Simulation summary

Calculations on neutral Vac_Te in rhombohedral Sb2Se2Te (#160) (under +3% of biaxial strain in the (0001) plane, 35-atom cell) with PBE+D3(BJ) yield a calculated HOMO-LUMO gap of 0.169 eV. With GGA-PBE, we obtain for neutral Vac_Sb (site 1 of 3) in monoclinic Al2SbBi (#6) (24-atom cell) a calculated HOMO-LUMO gap of 0.000 eV. Calculations on orthorhombic Cd4HgSe2Te3 (#44) with PBE+D3 yield a calculated HOMO-LUMO gap of 0.141 eV. With WC, we obtain for N_C (6-fold site) in rhombohedral Sc4C3 (#166) (16.7% N) a calculated HOMO-LUMO gap of 0.000 eV. With GGA-PBEsol, we obtain for neutral Vac_Ta in M'-type YTaO4 (24-atom cell) a calculated HOMO-LUMO gap of 0.000 eV. With r²SCAN+rVV10, we obtain for monoclinic SnGe4 (#8) a calculated HOMO-LUMO gap of 0.000 eV. With r²SCAN, we obtain for rhombohedral GaAlSb2 (#160) (under +2.4% of biaxial strain in the (0001) plane ({111} on the underlying cubic axes)) a calculated HOMO-LUMO gap of 0.119 eV. With r²SCAN, we obtain for In7GaAsSb7 (P1) a calculated HOMO-LUMO gap of 0.021 eV. Calculations on neutral Vac_Ti in monoclinic TiS3 (#11) (32-atom cell) with rev-vdW-DF2 yield a calculated HOMO-LUMO gap of 0.000 eV. With PBEsol+D3, we obtain for Ga_Hg in rhombohedral HgZnSe2 (#160) (under -1% of biaxial strain in the (0001) plane ({111} on the underlying cubic axes), 25% Ga) a calculated HOMO-LUMO gap of 0.000 eV. With PBE+D3, we obtain for Si_Al in tetragonal In2AlAs3 (#119) (1 in 5) a calculated HOMO-LUMO gap of 0.000 eV. Calculations on In_Hg in rhombohedral CdHgTe2 (#160) (1 in 7) with LDA yield a calculated HOMO-LUMO gap of 0.000 eV.